DFT results

ScMgRh2Ga2 [P-3m1] by r2SCAN => E_form -0.74 eV atom⁻¹
NiMnI4 [R-3m] by r2SCAN+U+rVV10 => E_form -0.56 eV atom⁻¹
C6H9N3OS [P21/c] by r2SCAN+rVV10 => E_form -0.17 eV atom⁻¹
YScPdGa [Amm2] by r2SCAN => E_form -0.77 eV atom⁻¹
FrAmO2 [P63/mmc] by r2SCAN => E_form -2.42 eV atom⁻¹
CrMn3 [P-4m2] by r2SCAN => E_form 0.12 eV atom⁻¹
BaHgF4 [C2/c] by r2SCAN => E_form -2.88 eV atom⁻¹
La5ScZn6 [Immm] by r2SCAN => E_form -0.31 eV atom⁻¹
RbTlCuCl5 [C2/c] by r2SCAN+rVV10 => E_form -1.24 eV atom⁻¹
Sr3In2Al2 [C2/m] by r2SCAN => E_form -0.43 eV atom⁻¹
Sr2CrO4 [Pna21] by r2SCAN+U => E_form -2.79 eV atom⁻¹
In(SO4)(OH) [C2/c] by r2SCAN => E_form -1.55 eV atom⁻¹
Ag2Ga [Cmcm] by r2SCAN => E_form 0.01 eV atom⁻¹
LaPd9Au3 [C2/m] by r2SCAN => E_form -0.28 eV atom⁻¹
Ba7SiN6 [Pbcn] by r2SCAN => E_form -0.80 eV atom⁻¹
Cs3AgO2 [Pnnm] by r2SCAN+rVV10 => E_form -1.07 eV atom⁻¹